DFT results

Within r2SCAN+rVV10, a C atom (in a molecule with no bond to the surface; bonded to 3 H and O; one of 3 alike) of intact adsorbed SiPh(OMe)3 on (101)-oriented α-cristobalite SiO2 with a single-silanol surface concentration of 4.9 × 10¹⁴ cm⁻² (coverage = 0.61/nm2) is found to have a bond distance R(C–H) of 1.09 Å, a bond distance R(C–O) of 1.44 Å and a vertical position with respect to the top non-H surface atom prior to adsorption of 1.4 Å.